| crystal | method | minimum distance across the interface d_min [Å] | interface dipole [eV] |
|---|---|---|---|
| Pm-3m SrHg(110) on Pm-3m LaAlO3(110) | r²SCAN+rVV10 | 2.57 | 0.0159 |
| I4/mcm Ta2Ni(110) on P4bm Ba2TiSi2O8(100) | r²SCAN+rVV10 | 2.12 | 1.17 |